Computed values

According to DFT (PBEsol), the (100) surface plane of Y₄ScAs₅ (I4/m) (thickness t = 9.0 Å) has an E_surf of 1.07 J m⁻².

At the HISS+SOC level, a (100)-cut slab of AgZn₂GaS₄ (~11 Å thick ({110} of the parent tetragonal lattice), outermost S replaced by Se) shows an electron affinity χ of 4.11 eV.